Computed values

sinoite (disilicon dinitride oxide), (110) surface plane, 9.4 Å film / RPBE (remark: doubtful: it includes the strain energy of another functional's geometry) / surface energy: 1.78 J/m2
beta-Si3N4 [P63/m], (0001) surface, 5.9 Å film / GGA-PBE / surface energy: 2.57 J/m2 [experimental value: Si3N4 (phase not stated): mean surface energy = 1.8 J/m² (powder, clean, not oxidised)]
Ga3Sc2AlN6 [P31m], (10-10) surface, 14.8 Å film / MACE-MPA-0 (machine-learned potential) / surface energy: 1.33 J/m2
(100) tetragonal NiCoFe surface [I4mm, no. 107], 6.1 Å film / GGA-PBEsol / surface energy: 2.75 J/m2
fcc Ca [Fm-3m], (110) surface, 13.5 Å film / GGA-PBE (remark: doubtful: it includes the strain energy of another functional's geometry) / surface energy: 0.56 J/m2
(010) orthorhombic NiCoSi₂ surface [Pmc2₁, no. 26], 5.7 Å film / GGA-PBEsol / surface energy: 3.34 J/m2
(110) tetragonal AlGaN₂ surface [P4/mmm, no. 123], 6.2 Å film / rSCAN (remark: doubtful: it includes the strain energy of another functional's geometry) / surface energy: 1.27 J/m2
(11-20) CuPt-ordered GaAlAs₂ surface, 6.0 Å film / RPBE+D3 (remark: doubtful: it includes the strain energy of another functional's geometry) / surface energy: 0.89 J/m2
(010) monoclinic GST surface [Cm, no. 8], 9.0 Å film / AM05 (remark: doubtful: it includes the strain energy of another functional's geometry) / surface energy: 0.21 J/m2
(110) cubic SnHgNa₂ surface [F-43m, no. 216], 5.1 Å film / GGA-PBEsol / surface energy: 0.32 J/m2
(001) rocksalt titanium carbide surface [Fm-3m, no. 225], 6.4 Å film / revPBE (remark: doubtful: it includes the strain energy of another functional's geometry) / surface energy: 1.51 J/m2 [experimental value: TiC (Fm-3m): mean surface energy = 1.19 J/m² (polycrystal)]
(001) tetragonal Nb₂ZrCN₂ surface [I4/mmm, no. 139], 20.0 Å film / GGA-PBEsol / surface energy: 1.25 J/m2
(100) monoclinic AlSc₄N₅ surface [C2/m, no. 12], 9.0 Å film / GGA-PBEsol / surface energy: 3.61 J/m2
(010) orthorhombic HZO surface [Cmmm, no. 65], 10.4 Å film / MACE-MPA-0 (machine-learned potential) / surface energy: 0.92 J/m2
(110) D1a Ni₄Mo surface, 8.1 Å film / WC (remark: doubtful: it includes the strain energy of another functional's geometry) / surface energy: 2.85 J/m2
CaF2 [Fm-3m], (111) surface, 12.5 Å film / r²SCAN (remark: doubtful: it includes the strain energy of another functional's geometry) / surface energy: 0.48 J/m2 [experimental value: surface energy = 0.45 J/m² ((111) face, 298 K)]
(010) MnP-type palladium monogermanide surface, 7.0 Å film / optB86b-vdW (remark: doubtful: it includes the strain energy of another functional's geometry) / surface energy: 1.41 J/m2
(11-20) trigonal HgCdS₂ surface [P3m1, no. 156], 8.3 Å film / GGA-PBEsol / surface energy: 0.29 J/m2
(110) cubic gallium nitride surface, 6.4 Å film / PET-OMat-S (machine-learned potential) / surface energy: 1.72 J/m2
(001) cubic GaV₄S₈ surface, 9.6 Å film / LDA (remark: doubtful: it includes the strain energy of another functional's geometry) / surface energy: 0.63 J/m2
rock-salt CaSe [Fm-3m], (110) surface, 6.3 Å film / SevenNet-l3i5+D3(BJ) (machine-learned potential) / surface energy: 1.07 J/m2
ZnTe [F-43m], (110) surface, 6.4 Å film / CHGNet 0.3.0 (machine-learned potential) / surface energy: 0.09 J/m2 [experimental value: surface energy = 0.56 J/m² ((110) face, fracture energy, fracture experiments)]
(100) monoclinic Fe₆Mn surface [C2/m, no. 12], 8.7 Å film / MEAM (force field) / surface energy: 2.45 J/m2
HfO2 [Pca21], (100) surface, 7.8 Å film / GGA-PBE (remark: doubtful: it includes the strain energy of another functional's geometry) / surface energy: 1.26 J/m2
(100) orthorhombic SnSiO₄ surface [Pmn2₁, no. 31], 7.4 Å film / GGA-PBEsol / surface energy: 1.64 J/m2
full-Heusler Co2ZrGa [Fm-3m], (110) surface, 8.5 Å film / r²SCAN (remark: doubtful: it includes the strain energy of another functional's geometry) / surface energy: 2.04 J/m2
(010) orthorhombic TiZrSi₄ surface [Pmmn, no. 59], 3.6 Å film / PET-MAD-S 1.6 (machine-learned potential) / surface energy: 1.59 J/m2
TiCo2Al [P4/mmm], (110) surface, 6.2 Å film / LDA (remark: doubtful: it includes the strain energy of another functional's geometry) / surface energy: 2.23 J/m2
HfTi2N2O [I4mm], (110) surface, 6.5 Å film / GGA-PBE (remark: doubtful: it includes the strain energy of another functional's geometry) / surface energy: 1.21 J/m2
(001) orthorhombic platinum silicide surface [Pnma, no. 62], 12.0 Å film / GGA-PBE / surface energy: 1.43 J/m2
CoAl [R-3m], (10-10) surface, 5.4 Å film / GGA-PBEsol / surface energy: 1.96 J/m2
(11-20) rhombohedral CoCdTe₂ surface [R3m, no. 160], 6.4 Å film / GGA-PBEsol (remark: not the ground state) / surface energy: 0.28 J/m2